First-principles data

Q: What does HSE06 give for Zn substituting for Al in AuCu2AlS4 in I-42m (1 in 4)?
A: The substitution energy is 2.01 eV.

Task: estimate the PBEsol result for Cl substituting for Br in vacancy-ordered double perovskite Cs2TeBr6 in Fm-3m (1 in 24).
Answer: substitution energy -0.18 eV